Calculated properties

## Si, pair made of substitutional Au and substitutional Ga (Au_Si–Ga_Si), charge q = 0, electron spin 1, symmetry ≈ C_3v
r2SCAN on HSE06 geometries results
remark: the ground state is unsure
sum of Au atomic spin populations: 0.31 electrons
sum of Ga atomic spin populations: 0.02 electrons
sum of Si atomic spin populations: 1.66 electrons

## 4H-SiC [P63mc, No. 186], interstitial Au (Au_i), polytype 4H, defect charge +2, total spin 1/2, point group close to Cs
DFT-HSE06 results
sum of Au atomic spin populations: 0.17 electrons
sum of C atomic spin populations: 0.74 electrons
sum of Si atomic spin populations: 0.09 electrons